First-principles data

Crystal; Space group; Functional; Remark; Result
Ta₂NbVS₈; No. 25; HSE06+D3(BJ); -; "near-Fermi-level density of states (DOS, window half-width ≈ 0.4 eV) 0.148 states/eV per atom; degree of spin polarisation around EF 7.23 %; largest on-site spin moment 1.460 μB"
In₅AlN₃P₃; No. 156; PBEsol; -; near-Fermi-level density of states (DOS, window half-width ≈ 0.4 eV) 0.068 states/eV per atom
Ca₂La₄In₂SO; No. 139; SG4; -; near-Fermi-level density of states (DOS, window half-width ≈ 0.4 eV) 0.608 states/eV per atom
Cd4Sn2SeTe5; P3m1; mBEEF; -; near-Fermi-level density of states (DOS, window half-width ≈ 0.4 eV) 0.178 states/eV per atom
AgAu3Sn; Cm; PBEsol; -; "near-Fermi-level density of states (DOS, window half-width ≈ 0.4 eV) 0.300 states/eV per atom; maximum zone-centre vibrational frequency of the computational cell 135.5 cm^-1; energy of mixing ΔE_mix (reference states: Ag₄Sn and Au₄Sn, both in space group I4/m) -26.27 meV per atom"
Ta₅MoN₆; No. 174; PBEsol; doubtful; near-Fermi-level density of states (DOS, window half-width ≈ 0.4 eV) 0.298 states/eV per atom
Ti₂GeSi₃; No. 129; PBEsol; -; near-Fermi-level density of states (DOS, window half-width ≈ 0.4 eV) 0.806 states/eV per atom
CoNi3Si8; Pm-3m; HISS; -; near-Fermi-level density of states (DOS, window half-width ≈ 0.4 eV) 0.095 states/eV per atom